DFT results

Within HSE06, interstitial hydrogen near the 4H-SiC(11̄00)/SiO₂ interface (z = 1.8 Å into a-SiO₂ (z = 0 at interface 2), nearest bonded atoms 1 O at q = +1 and 1 C at q = -1) (remark: one site in one model; the H stays a proton, with its electrons on the stack's own atoms; this method missed its lab check) is found to have a C1̄3 Fermi-contact coupling constant of the atom with the highest spin density, charge state 0 of 102.9 MHz.